Compound	Space group	Method	Average bond length from Zn to its 4 closest atoms [Å]	Average bond length from Hg to its 4 closest atoms [Å]
monoclinic Ba₃ZnHgP₄	#8	DFT-PBEsol	2.548	2.643